Computed values

Interstitial Ni in GaN (charge +2, spin 1, about C3v symmetry, nucleus: Ga with 4 N at 1.93 to 2.01 Å, 3.93 Å from the atom with the most spin, mean of 3 alike) was studied in HSE06, where its ⁶⁹Ga quadrupole coupling constant equals 16.9 MHz, its asymmetry parameter η equals 0.05, its Voronoi spin population of the atom equals 0.006 electrons, its s-projected spin magnetization within the atom's PAW sphere equals 0.001 electrons, its spin-up minus spin-down p occupation in the atom's PAW sphere equals 0.004 electrons and its d-orbital spin population in the atom's PAW sphere equals 0.001 electrons.
A vacancy of Ga next to a vacancy of O in InGaZnO4 (space group P2/m) (Ga and Zn ordered in rows, charge 0, spin 1/2, on the O site with 2 Ga and 2 Zn at a mean 1.99 Å, about C1 symmetry, nucleus: Ga with 5 O at 1.87 to 2.17 Å, 1.88 Å from the atom with the most spin) was studied in DD-PBE0 on HSE06 geometries (remark: the sign means little, as η is near 1), where its ⁶⁹Ga quadrupole coupling constant equals 6.66 MHz.